Within DFT-r2SCAN, C14 Nb2Co3Si is found to have a mass density of 8.604 g cm⁻³, a nearest-neighbor distance averaged over all atoms of 2.466 Å, a lattice parameter a of 4.819 Å and a mean distance d_avg of the 16 nearest atoms from the Nb site of 2.810 Å.